{"formula": "BiMnCa2O6", "sg": "C2/m", "case": "uniaxial [010] strain of -2.4%, laterally clamped", "xc": "DFT (PBEsol)", "net magnetic moment [μB per atom]": 0.27}